DFT results

Calculations on ordered In0.5Ga0.5S (space group No. 186) with HSE06@PBE yield a calculated VBM–CBM gap of 1.78 eV.
Calculations on ordered Sn0.375Ge0.375Si0.25 (space group No. 25) with PBE+D3(BJ) yield an E_form of 0.12 eV/atom.